ordered MgS$_{0.5}$Te$_{0.5}$ (space group P3m1), $\mathrm{Mg_{i}}$[0], supercell size: 32 atoms / PBEsol / maximum host-atom displacement 0.382 angstrom
anatase HfO$_2$(1 0 0) slab, d$_{slab}$ = 6.0 Å / PBEsol / surface energy γ 1.2 J/m²
ZnMnO$_2$ (space group P1) / revPBE / maximum atom-resolved spin moment 4.323 Bohr magnetons
PbGeCl$_4$ (space group Pmn2$_1$) / PBEsol (remark: doubtful: it includes the strain energy of another functional's geometry) / E$_{form}$ -1.0 eV atom⁻¹
In2SeS (space group P-3m1) / PBE+D3 / hole conductivity effective mass (directional harmonic mean) 0.188 mₑ
Sb$_3$GaSeS$_3$Te$_2$ (space group Cm), two-dimensional crystal, 2-layer-thick film / r2SCAN+D3(BJ) / cleavage energy E$_{cl}$ 0.3 J/m²
ordered Cs$_{0.5}$Rb$_{0.5}$Cl(1 1 0) slab (space group P4/mmm), d$_{slab}$ = 10.1 Å / PET-OMat-S (machine-learned potential) / surface energy γ 0.1 J/m²
GaTlSeTe(1 0 0) slab (space group P4/mbm), d$_{slab}$ = 8.5 Å / PBE / electron affinity (EA) 4.7 eV
Al$_3$S$_4$ (space group Fd-3m), $\mathrm{V_{S}}$[0], Al-rich environment, 56 atoms per supercell / PBEsol (remark: doubtful) / defect formation enthalpy ΔH$_f$ 0.6 eV
zinc-blende Si$_{0.5}$Ge$_{0.5}$(1 1 0) slab, 5.9 Å thick hydrogen-passivated film / HSE06@PBE / VBM depth below vacuum 5.1 eV
Mo6SnS8 (space group R-3), neutral S vacancy (3-fold site), 30-atom cell / r²SCAN (remark: doubtful: the average over energy may be far from the value at the Fermi level itself, and can even change the other way) / near-Fermi-level density of states (DOS, window half-width ≈ 0.4 eV) 0.471 states/eV per atom
Nb$_2$SC MAX phase(11-20) slab (space group P6$_3$/mmc), d$_{slab}$ = 8.2 Å / PBEsol / surface energy γ 2.2 J/m²